{"compound": "OH/H-terminated Si(100)-(2×1) (one of each per dimer, all OH on the same side of the dimer row)", "system": "band of the N-C stretch of CH3 bonded to N (mixed with the C-C stretch of CH3 bonded to C; the lower in wavenumber of 2 such; 3 modes per cell) at the reacting site after the step O-H* + Hf(NEtMe)4 → O-Hf(NEtMe)3* + HNEtMe, A_cell = 1.2 nm²", "method": "r²SCAN+rVV10", "remark": "the product may have lower forms", "harmonic freq. (intensity-weighted avg.) [cm^-1]": 1007}
{"compound": "SiO₂ (amorphous, surface OH: 4.1 nm⁻²)", "system": "band of the bend of OH bonded to Si (mixed with the Si-O stretch of OH bonded to Si; the 3rd highest in wavenumber of 4 such; 2 modes per cell), A_cell = 1.5 nm²", "method": "rev-vdW-DF2", "remark": "such values missed their lab check in r2SCAN+rVV10; one small patch, and a learned potential made the glass", "harmonic freq. (intensity-weighted avg.) [cm^-1]": 971}